DFT results

compound  method  remark  bond-breaking enthalpy at 298 K [kJ/mol]
gas-phase reaction ZrCp2(OiPr)2 → ZrCp2(OiPr) + OiPr  r²SCAN-D4//PBE0-D3(BJ)  not checked against measurements  385.6